DFT results

(100)-oriented zirconium silicate surface (space group #119), 3.7 Å film by PBE -> surface energy σ 0.60 J m⁻²
InLiO (space group #123), neutral antisite In on the Li sublattice, 24-atom cell by PW91 -> density of electronic states g(E) within roughly 0.4 eV on either side of the Fermi level 0.152 states/eV per atom
titanium orthosilicate (space group #65) by LDA -> hole effective mass (harmonic mean over directions) 1.778 m_e, Voigt–Reuss–Hill shear modulus 152.6 GPa, Young's modulus E in the Hill approximation 386.4 GPa, polycrystalline Poisson's ratio ν (Hill average) 0.266, polycrystalline P-wave velocity 10.48 km/s
(001)-oriented B20 RuGe surface, 9.7 Å film by PBE (remark: doubtful: it includes the strain energy of another functional's geometry) -> surface energy σ 1.58 J m⁻²
Pb2SSe (space group #123) by r2SCAN (remark: doubtful: it includes the strain energy of another functional's geometry) -> ΔH_f -0.68 eV per atom
GeSi3C4 (space group #156), neutral Ge vacancy, 32-atom cell, from the pure elements by PBEsol (remark: doubtful: it includes the strain energy of another functional's geometry) -> ΔE_f 6.24 eV
Ta4NbVN6 (space group #174) by r2SCAN -> V/N 11.1 Å^3/atom
BiSbTe3 (space group #160), 2D form, 2 layers by HSE06@PBE -> calculated smallest valence-to-conduction band gap at the same k-point 0.720 eV